First-principles data

Crystal & Space group & System & Functional & Remark & Result \\
\hline
BaAgSn & P4/nmm, No. 129 & - & WC & - & electronic DOS in a window of about ±0.2 eV centered on the Fermi energy 0.695 states/eV per atom \\
La$_2$FeAlO$_6$ & I4/m, No. 87 & biaxially strained by +3% in the (001) plane & HISS & not the ground state & wavenumber of the lowest-lying optical phonon at the Brillouin zone centre (negative if imaginary) -110.8 cm-1 \\
SnPb$_5$Se$_6$ & P$\bar{3}$1m, No. 162 & - & LDA & - & mean atomic volume 27.7 Å³/atom \\
SrScCuTe$_3$ & P2$_1$/m, No. 11 & - & HISS+SOC & - & calculated VBM–CBM gap 1.01 eV \\
Li$_2$Cu & I4/mmm, No. 139 & same cell size and shape as Ag$_2$Cu & r²SCAN & - & basal-plane ρλ 8.682 10⁻¹⁶ Ω m²; bulk resistivity × MFP, c direction 12.64 10⁻¹⁶ Ω m² \\
MgTiCu4 & F-43m & on the lattice of MgHfCu4 & PET-MAD-S 1.6 (machine-learned potential) & without LO-TO splitting & ω$_{max}$(Γ) 312 cm-1 \\
CaInGeH & P3m1, No. 156 & - & LDA & - & mean atomic volume 18.7 Å³/atom \\
MnNiCu2 & I4/mmm & - & r²SCAN & without LO-TO splitting & ω$_{max}$(Γ) 270 cm-1 \\
Ca$_2$NiAuN & P4/mmm, No. 123 & - & HSE06 & - & compression modulus 79 GPa \\
CuSnF$_6$ & P$\bar{1}$, No. 2 & - & PBEsol+D3(BJ) & - & magnetization M 0.12 μ_B/atom \\
ScGa$_2$AlN$_4$ & P3m1, No. 156 & biaxially strained by -1.5% in the (0001) plane & DD-RSH-CAM & - & calculated VBM–CBM gap 4.19 eV \\
Ti$_4$WRu & P4/mmm, No. 123 & - & OFR2 & doubtful: it includes the strain energy of another functional's geometry & enthalpy of formation -0.22 eV atom⁻¹ \\
Pb$_5$STe$_4$ & R3m, No. 160 & - & GGA-PBEsol & - & enthalpy of formation -0.18 eV atom⁻¹ \\
BaSr$_2$ZnTe$_4$ & P2/m, No. 10 & - & MACE-MPA-0 (machine-learned potential) & - & mean atomic volume 37.0 Å³/atom \\
TiNi2Al & P4/mmm & - & optB86b-vdW & doubtful: it includes the strain energy of another functional's geometry & enthalpy of formation -0.53 eV atom⁻¹ \\
NaAlH4 & Cmcm & on the lattice of NaGaH4 & GAM & - & calculated minimum direct band gap 5.365 eV \\